Computed values

When Au2P2Se3S (P1) is calculated with rev-vdW-DF2 (remark: doubtful: it includes the strain energy of another functional's geometry), the enthalpy of mixing ΔH_mix from the Cm end members AuPS2 and AuPSe2 is 11.31 meV per atom.